DFT results

## hexagonal La$_2$O$_3$, fluorine substituting for oxygen adjacent to germanium substituting for lanthanum, charge +1, spin 1/2, on the O site with 6 La at a mean 2.73 Å, about Cs symmetry, nucleus: Ge with 4 O at 1.88 to 1.93 Å, part of the defect and with the most spin
DD-PBE0 on HSE06 geometries results
remark: this charge is never the stable one; the isotropic part lacks core polarization
isotropic component of the germanium-73 hyperfine tensor: -689 MHz
uniaxial part (A∥ − A$_{iso}$)/2 of the Ge-73 hyperfine tensor: -12.3 MHz

## α-quartz GeO$_2$ (space group P3$_1$21, no. 152), fluorine substituting for oxygen adjacent to an oxygen vacancy defect, charge 0, spin 1/2, about C1 symmetry, nucleus: Ge with 3 O at 1.78 to 1.79 Å, with the most spin
DD-PBE0 on HSE06 geometries results
remark: this charge is never the stable one; the isotropic part lacks core polarization
isotropic component of the germanium-73 hyperfine tensor: -552 MHz
uniaxial part (A∥ − A$_{iso}$)/2 of the Ge-73 hyperfine tensor: -12.5 MHz